First-principles data

tetragonal (P42/nmc) ZrO2 with N on 1.56% of the anion sites and H on 1.56% of the anion sites, stress-free, Zr32O62NH cell by hybrid DFT (HSE06) (remark: not checked against measurements) => calculated band gap (counting any defect levels) 5.12 eV
GaAs, Pd substituting for Ga (Pd_Ga), charge 0, spin 3/2, about Td symmetry, nucleus: Ga with 4 As at 2.45 Å, 6.92 Å from the atom with the most spin, mean of 12 alike by hybrid DFT (HSE06) (remark: the ground state is unsure) => atomic spin population (Voronoi partitioning) 0.001 electrons
AlN, Os substituting for Al (Os_Al), charge 0, spin 1/2, about Cs symmetry, nucleus: N with 3 Al at 1.86 to 1.88 Å and 1 Os at 2.00 Å, 2.0 Å from the atom with the most spin by hybrid DFT (HSE06) => ¹⁴N isotropic hyperfine coupling constant 2.96 MHz, ¹⁴N anisotropic hyperfine constant b (A∥ = a + 2b) 3.07 MHz, ¹⁴N nuclear quadrupole coupling constant -1.21 MHz, quadrupole asymmetry parameter 0.11, atomic spin population (Voronoi partitioning) 0.048 electrons, s-projected spin magnetization within the atom's PAW sphere 0.001 electrons
(-111)-oriented monoclinic ZrO2 after surface hydroxylation (4.5 × 10¹⁴ OH/cm² in bridging sites), Br atom (in Br3Zr; bonded to Zr, and to Zr of the surface) of the adsorbed product of the step O-H* + ZrBr4 → O-ZrBr3* + HBr, adsorbate coverage of 0.75 per nm² by PBEsol ΔSCF on r2SCAN+rVV10 geometries (remark: not checked against measurements; the product may have lower forms) => Br 3d5/2 binding energy minus that of Br bonded to Zr in gaseous ZrBr4 -2.91 eV
atomic F adsorbed on Si-terminated C54-TiSi2(111) precovered with 15.4 F per nm², 1.36 nm² surface supercell by RPBE//rev-vdW-DF2 (remark: the same calculation in rev-vdW-DF2 missed its lab check on clean surfaces; the surface itself rearranges; the layer rearranges into a lower form than its reference; an adsorbed state may be short-lived; the layer has a lower arrangement that the search missed; may include a further rebuilding of the surface) => adsorption energy (negative values indicate binding) -4.53 eV
H diffusion along the Σ3 (112)[1-10] symmetric tilt grain boundary in bcc W by DFT (PBEsol) (remark: the same calculation in r2SCAN missed its lab check) => segregation energy, E_seg, with respect to the most stable bulk site in W (negative for attraction) -0.67 eV
α-cristobalite SiO2(101) surface with 4.9 single silanol groups/nm², reaction O-Sn(tBu)(NMe2)2* + H2O → O-Sn(tBu)(NMe2)(OH)* + HNMe2 (co-reactant's ligand exchange; following O-H* + Sn(tBu)(NMe2)3 → O-Sn(tBu)(NMe2)2* + HNMe2; the grafted Sn is bonded to one O of the surface), 1.63 nm² surface cell by rev-vdW-DF2//r2SCAN+rVV10 (remark: r2SCAN+rVV10 missed its lab check on barriers) => Ea (from the adsorbed state) 0.28 eV, transition state energy ETS referenced to the non-interacting reactants -0.39 eV, transition-state energy relative to the adsorbed products 0.24 eV, overall activation energy (maximum energy increase from any state to any later state, including desorption) 0.66 eV
GaAl7N8 [Cm, #8], Cl in an interstitial position (Cl_i), alloy with ordered site occupancies by r2SCAN with HSE06 band edges (remark: a lower state may be missing; not converged with the cell's size; such peaks were too low in GaN) => peak emission energy Eem for hole capture at charge -1 (if radiative) 2.13 eV